Computed values

According to optB86b-vdW, Si-site Ga in CaRh2Si2 (I4/mmm) (1 in 10) has a density of states within about 0.4 eV of the Fermi energy of 0.354 states/eV per atom.
According to r²SCAN, Bi substituting for Te (site 5 of 7) in HfZr3SeTe7 (Pm) (1 in 14) has a density of states within about 0.4 eV of the Fermi energy of 0.273 states/eV per atom.
According to WC, a neutral Pt-site vacancy in Mo6PtGa (Pm-3) (32-atom cell) has a density of states within about 0.4 eV of the Fermi energy of 0.782 states/eV per atom.
According to optB88-vdW, vanadium-site Ta (9-fold site) in V3Al (P4/mmm) (8.33% Ta) has a density of states within about 0.4 eV of the Fermi energy of 0.864 states/eV per atom.
At the PBEsol level, Mg3WPt12 (P4/mmm) shows a density of states within about 0.4 eV of the Fermi energy of 0.684 states/eV per atom.
At the BEEF-vdW level, a neutral Ti-on-P antisite in TiPt5P (P4/mmm) (28-atom cell) shows a density of states within about 0.4 eV of the Fermi energy of 0.585 states/eV per atom.
According to PBEsol, a neutral Mn-on-Zn antisite in Mn2ZnC (P63/mmc) (32-atom cell) has a density of states within about 0.4 eV of the Fermi energy of 0.828 states/eV per atom, a spin polarization near the Fermi level of 13.65 % and a total magnetic moment per cell of 31.77 μ_B.
At the HSE06 level, Mg4RhCu3 (P4/mmm) shows a density of states within about 0.4 eV of the Fermi energy of 0.336 states/eV per atom.
At the r²SCAN level, Si-site In (13-fold site) in Zr5Si4 (P63/mcm) (1 in 16) shows a density of states within about 0.4 eV of the Fermi energy of 0.531 states/eV per atom.
At the PBEsol level, Ca substituting for Zr (15-fold site) in Mn5Si3-type Zr5Si3 (P63/mcm) (1 in 20) shows a density of states within about 0.4 eV of the Fermi energy of 0.523 states/eV per atom.
At the PBEsol level, a neutral interstitial Ar atom in ScRu2P2 (I4/mmm) (25-atom cell) shows a density of states within about 0.4 eV of the Fermi energy of 0.391 states/eV per atom.
According to PBEsol, N-site S (site 1 of 3) in Hf3Cr2C2N3 (R3m) (1 in 12) has a density of states within about 0.4 eV of the Fermi energy of 0.466 states/eV per atom, a spin polarization near the Fermi level of 37.05 % and a maximum local spin moment of 1.843 μ_B.
According to PBEsol, Ti-site Zr in CaTiSb2 (R-3m) (1 in 7) has a density of states within about 0.4 eV of the Fermi energy of 0.466 states/eV per atom.
At the PBEsol level, Nb-site Pd in Nb3S4 (P63/m) (1 in 12) shows a density of states within about 0.4 eV of the Fermi energy of 0.406 states/eV per atom.
According to LDA, iron antimonate (Cmmm) has a density of states within about 0.4 eV of the Fermi energy of 0.412 states/eV per atom, a spin polarization near the Fermi level of -34.05 % and a maximum local spin moment of 3.762 μ_B.
At the v2-sregTM level, Ag2BrCl3 (Pm) (remark: doubtful: a missing or small moment may come from starting with too little spin, or none) shows a density of states within about 0.4 eV of the Fermi energy of 0.656 states/eV per atom.
At the HSE06+D3(BJ) level, S-site Bi (site 3 of 4) in Nb2MoReS8 (Imm2) (1 in 16) (remark: doubtful: the average over energy may be far from the value at the Fermi level itself, and can even change the other way) shows a density of states within about 0.4 eV of the Fermi energy of 0.222 states/eV per atom.
According to r2SCAN+SOC, V substituting for W (15-fold site) in W3FeB3 (Cmcm) (1 in 18) has a density of states within about 0.4 eV of the Fermi energy of 0.496 states/eV per atom.
According to PBEsol, a neutral interstitial H atom in CuTe2Se2 (P-1) (30-atom cell) has a density of states within about 0.4 eV of the Fermi energy of 0.362 states/eV per atom.
At the HSE06 level, Te-site Bi (site 1 of 3) in a sheet of V2Te3 (5.56% Bi) shows a density of states within about 0.4 eV of the Fermi energy of 0.266 states/eV per atom.
At the BEEF-vdW level, HoCr6Ge6 (P6/mmm) shows a density of states within about 0.4 eV of the Fermi energy of 0.959 states/eV per atom, a spin polarization near the Fermi level of -19.72 % and a maximum local spin moment of 3.610 μ_B.
At the r²SCAN level, a neutral Zn-site vacancy in BaAg10Zn2 (P-1) (26-atom cell) shows a density of states within about 0.4 eV of the Fermi energy of 0.316 states/eV per atom.
At the PBEsol level, SrMo4W2S8 (P-1) shows a density of states within about 0.4 eV of the Fermi energy of 0.514 states/eV per atom and a mixing enthalpy with respect to R-3 SrMo6S8 and R-3 SrW6S8 of -5.902 meV/atom.
At the rVV10 level, Ta-site La (site 2 of 2) in monoclinic tantalum ditelluride (C2/m) (16.7% La) shows a density of states within about 0.4 eV of the Fermi energy of 0.614 states/eV per atom.